{"formula": "CoMgBi2O6", "sg": "P2_1/c, no. 14", "xc": "r²SCAN+U", "worst-axis ρ0λ [×10⁻¹⁶ Ω m²]": 62.4, "transport spin polarization [%]": -39}
{"formula": "Pb3O(OH)2I2", "sg": "C2/m", "xc": "DFT (r2SCAN)", "shear modulus [GPa]": 7.4, "tensile modulus [GPa]": 19.2, "Poisson's coefficient ν": 0.30, "mass per unit volume [g/cm^3]": 6.32, "bulk modulus −V(∂P/∂V) [GPa]": 13.5, "universal anisotropy index A^U": 2.3}
{"formula": "Al2CaSi2O8", "sg": "P-3c1, no. 165", "xc": "DFT (r2SCAN)", "effective mass of electrons [m_0]": 0.48}
{"formula": "Pb2SrS3", "sg": "Immm, no. 71", "xc": "r²SCAN+rVV10", "6s orbital population per Pb atom (occupied states)": 1.9, "lead 6s band centre (filled states only, valence band top at zero) [eV]": -7.01, "6p orbital population per Pb atom (occupied states)": 1.5, "3p orbital population per S atom (occupied states)": 4.9, "sulfur 3p band centre (filled states only, valence band top at zero) [eV]": -2.21}